Computed values

YAl6BN8 in P3m1; DFT (LDA) (remark: doubtful: it includes the strain energy of another functional's geometry); formation energy -1.51 eV/atom
V₂PdSi₂ in P4/mbm; DFT-PBEsol; formation energy -0.51 eV/atom
AuGa₂Sb₃As₆ in P3m1; HSE06+D3(BJ) (remark: doubtful: it includes the strain energy of another functional's geometry); formation energy 0.13 eV/atom
RuCo₂CuRh₂Al₆ in Pmm2; vdW-DF-C09 (remark: doubtful: it includes the strain energy of another functional's geometry); formation energy -0.71 eV/atom
Ba2In2P2O in I4/mmm; BLYP; formation energy -0.95 eV/atom
In₂Ga₃Al₂P₇ in R3m; DFT-PBEsol; formation energy -0.37 eV/atom
Ca₃SeTe₂ in P3̄m1; DFT (LDA); formation energy -1.86 eV/atom
Hg₅ZnS₂Te₄ in Cm; DFT-PBEsol; formation energy -0.19 eV/atom
La₃YAu₄Ge₄ in C2/m; r2SCAN+SOC (remark: doubtful: it includes the strain energy of another functional's geometry); formation energy -0.98 eV/atom
PtAuPb₂ in R3̄m; DFT-PBEsol; formation energy 0.00 eV/atom
orthorhombic WP; hybrid DFT (HSE06) (remark: doubtful: it includes the strain energy of another functional's geometry); formation energy -0.41 eV/atom
Sr₂Mg₂SiGe in Pmc2₁; DFT (r2SCAN); formation energy -0.55 eV/atom
MnFe₄Pt₂Ni in Pm; DFT-PBEsol (remark: doubtful: it relaxed to a cell whose proportions differ from the given one's by over 8%); formation energy -0.05 eV/atom
Hg₅ZnSe₃Te₃ in P3m1; hybrid DFT (HSE06) (remark: doubtful: it includes the strain energy of another functional's geometry); formation energy -0.34 eV/atom
ZrTi4Te10 in P-3m1; DFT (LDA); formation energy -0.77 eV/atom
MnAl₂Pb in P6₃/mmc; MACE-MPA-0 (machine-learned potential); formation energy 0.22 eV/atom
Cr₆InSi in Pm3̄; PET-OMat-S (machine-learned potential); formation energy 0.09 eV/atom
Ti₄FeCo₃ in P4/mmm; DFT (r2SCAN) (remark: doubtful); formation energy -0.39 eV/atom
PbCdZnSe₃ in P3m1; DFT (r2SCAN); formation energy -0.63 eV/atom
AgHgAl₂O₄ in P6̄m2; DFT-PBEsol; formation energy -1.96 eV/atom
MnIr₂Ga₄ in R3̄m; vdW-DF-cx (remark: doubtful: it includes the strain energy of another functional's geometry); formation energy -0.35 eV/atom
Sr₈Sn₃GeP₈ in P1; vdW-DF (remark: doubtful: it includes the strain energy of another functional's geometry); formation energy -0.92 eV/atom
CuInGaTe4 in P222; SevenNet-0 (machine-learned potential) (remark: doubtful: it relaxed to a cell whose proportions differ from the given one's by over 8%); formation energy -0.30 eV/atom
Co₂Pt₃Ni₂ in Cm; DFT (r2SCAN); formation energy -0.07 eV/atom
Cu₂CdSiSe₄ in I4̄2m; DFT-PBEsol; formation energy -0.36 eV/atom
Rh₈Fe in I4/mmm; DFT-PBEsol; formation energy -0.01 eV/atom
Cu2Ga2SiGeSe8 in C2; DFT-PBEsol; formation energy -0.40 eV/atom
WIr₂Co in Cmcm; MACE-MPA-0 (machine-learned potential); formation energy -0.27 eV/atom
FeGaI₆ in Cm; DFT (r2SCAN) (remark: doubtful: it includes the strain energy of another functional's geometry); formation energy -0.63 eV/atom
Mn₇CuO₈ in P4/mmm; hybrid DFT (HSE06) (remark: not the ground state); formation energy -1.66 eV/atom
TlMgSbBr6 in P312; DFT (LDA) (remark: doubtful: it includes the strain energy of another functional's geometry); formation energy -1.20 eV/atom
Mg3FeO4 in Cmmm; r2SCAN+rVV10 (remark: not the ground state); formation energy -2.57 eV/atom